Simulation summary

## Si(110) surface with each topmost Si atom bonded to one F atom, etch step (*Si)(*SiF)SiF2 + HCl(g) → (*Si)SiClF2 + *SiHF (HCl breaking the Si-Si chain bond; once the site has reacted with 1 F2), 1.25 nm² supercell
r²SCAN+rVV10 results
Si-Cl distance at the transition state (a bond that the reaction forms): 2.42 Å
Si-H distance at the transition state (a bond that the reaction forms): 1.78 Å
scissile Cl–H bond length in the transition structure: 1.63 Å
TS bond distance of the Si–Si bond cleaved in the reaction: 2.65 Å
lower bound on the magnitude of the TS imaginary frequency: 689 cm⁻¹